Calculated properties

clean surface of Al2O3 in the amorphous phase, surface Al atom (bonded to 4 O, and to Cl of the adsorbate; 1.0 Å below the adsorbate-free surface's top heavy atom) beside reacted HfCl4 (split into Cl3Hf (on Al and O) and Cl (on Al)), surface coverage 0.90 nm⁻² by r2SCAN ΔSCF on r2SCAN+rVV10 geometries (remark: its lab check passed, but had no case like this; one small patch, and a learned potential made the glass; other products may be lower) → Al 2p3/2 CLS relative to the substrate component 0.35 eV, initial-state term of ΔEB(Al 2p3/2) relative to the substrate line 0.42 eV, final-state relaxation term in BE(Al 2p3/2) − BE(substrate Al 2p3/2) -0.07 eV